Within HSEsol, Heusler ErAg2In is found to have a density of states within about 0.2 eV of the Fermi level of 0.279 states/eV per atom, a spin polarisation near the Fermi level of -4.31 % and a largest spin moment on one atom of 3.041 μB.

Within DFT-PBEsol, the Zr-Al compound Zr2Al3 (P4/m) is found to have a density of states within about 0.2 eV of the Fermi level of 0.517 states/eV per atom.

Within r2SCAN+SOC, a (10-10) slab of yttrium zirconium nitride YZr2N3 (P-3m1) (14.2 Å film) is found to have a density of states within about 0.2 eV of the Fermi level of 0.340 states/eV per atom.

Within DFT (LDA), the Sr-Mg-Al compound SrMgAl4 (P6/mmm) is found to have a density of states within about 0.2 eV of the Fermi level of 0.511 states/eV per atom.

Within HISS, a (100) film of YNi2Zn4 (about 10 Å thick (on the ordered crystal's own axes), with Ag for the outermost Zn) is found to have a density of states within about 0.2 eV of the Fermi level of 0.518 states/eV per atom.

Within BEEF-vdW, a (100) slab of strontium iridium cobalt boride SrIrCoB2 (I-4m2) (5.6 Å film) is found to have a density of states within about 0.2 eV of the Fermi level of 0.567 states/eV per atom.

A (110) slab of zirconium vanadium nitride Zr2VN2 (C2/m) (4.1 Å film) was studied in hybrid DFT (HSE06), where its density of states within about 0.2 eV of the Fermi level equals 0.298 states/eV per atom.

Within DFT (r2SCAN), a (110) slab of Sr-Mg compound SrMg4 (I4/m) (15.2 Å film) is found to have a density of states within about 0.2 eV of the Fermi level of 0.559 states/eV per atom.

Within DFT (r2SCAN), the (110) surface of fluorite-type PtSn2 (Fm-3m) (11.4 Å film) is found to have a density of states within about 0.2 eV of the Fermi level of 0.395 states/eV per atom.

The (100) surface of La3Cu2Zn7 (C2/m) (4.4 Å film) was studied in DFT (r2SCAN), where its density of states within about 0.2 eV of the Fermi level equals 0.936 states/eV per atom.

Within optPBE-vdW, CoPtSe4 (P2/m) is found to have a density of states within about 0.2 eV of the Fermi level of 0.381 states/eV per atom, a shear modulus (Hill average) of 28.34 GPa, a Young's modulus (Hill average) of 72.49 GPa and a Poisson's ratio (Hill average) of 0.279.

Within DFT-PBEsol, a (100) slab of lanthanum copper rhodium germanide LaCuRhGe2 (I-4m2) (4.2 Å film) is found to have a density of states within about 0.2 eV of the Fermi level of 0.485 states/eV per atom.